DFT results

crystal & space group & system & theory & remark & result \\
\hline
diamond-cubic Ge & Fd-3m & W on Ge's site, in its lowest form at each charge & HSE06 hybrid DFT & the spin is unsure; a charge isn't stable at this strain & thermodynamic transition level ε(0/-1) relative to the valence band maximum at a hydrostatic volumetric strain of +1.5% 0.722 eV; ε(0/-1) − E$_{VBM}$ at +2% (001) biaxial strain, lowest-energy orientation 0.514 eV; (0/-1) charge transition level above the VBM at -1% strain under uniaxial stress along [110], most favorable defect orientation 0.641 eV; (0/-1) charge transition level above the VBM at +1% strain under uniaxial stress along [110], most favorable defect orientation 0.671 eV \\
diamond cubic Si & - & silver substitutional, in its lowest form at each charge & HSE06 hybrid DFT & the spin is unsure & thermodynamic transition level ε(-1/-2) relative to the valence band maximum at a hydrostatic volumetric strain of +1.5% 1.129 eV \\
zinc blende Si$_{0.5}$Ge$_{0.5}$ & - & silicon–germanium divacancy, an ordered alloy, in its lowest form at each charge & HSE06 hybrid DFT & the spin is unsure; a charge isn't stable at this strain; not checked against measurements & thermodynamic transition level ε(-2/-3) relative to the valence band maximum at a hydrostatic volumetric strain of +1.5% 1.128 eV; ε(-2/-3) − E$_{VBM}$ at +2% (001) biaxial strain, lowest-energy orientation 0.859 eV; (-2/-3) charge transition level above the VBM at +1% strain under uniaxial stress along [110], most favorable defect orientation 1.023 eV \\